Simulation summary

Task: estimate the DFT-PBEsol result for CsAgC2 (P42/mmc).
Answer: Hill shear modulus 11.13 GPa, E_Hill 29.07 GPa, elastic stiffness coefficient c11 143.2 GPa, elastic stiffness coefficient c12 4.62 GPa and elastic stiffness coefficient c13 6.95 GPa

Q: What does DFT-r2SCAN give for CoCuAs (P4/nmm)?
A: The total magnetic moment per atom is 0.21 μB per atom.